SnNpCl₅ (P2₁/m) was studied in r2SCAN+rVV10, where its formation energy equals -1.88 eV per atom.